DFT (r2SCAN) run on BAs (F-43m) with 6.25% of the As atoms replaced by C (2.3×10²¹ cm⁻³), periodic array of neutral dopants, at the undoped r2SCAN lattice, site symmetry -43m (remark: not checked against measurements) finished: interatomic distance from C averaged over its first nearest neighbors (1NN) = 1.729 Å, displacement Δr of C relative to the host lattice site = 0.00 Å, average nearest-neighbor distance of the replaced atom in the undoped crystal = 2.072 Å